| Crystal | Space group | Theory | Heat of formation [eV/atom] |
|---|---|---|---|
| AlCu₂PdPt₂Ti₃ | Amm2 | SevenNet-l3i5 (machine-learned potential) | -0.68 |